Calculated properties

r2SCAN+rVV10 run on AgCu₂Cl₄ (space group P4̄2m) finished: DOS near E_F (about ±0.4 eV) = 0.599 states/eV per atom, near-E_F spin polarization = -61.02 %, maximum local spin moment = 0.335 μB
PBEsol run on KMgAuSe2 (space group P2/c), neutral O interstitial, 30-atom cell, from the pure elements (remark: doubtful: it relaxed to a cell whose proportions differ from the given one's by over 8%) finished: energy of formation = -1.14 eV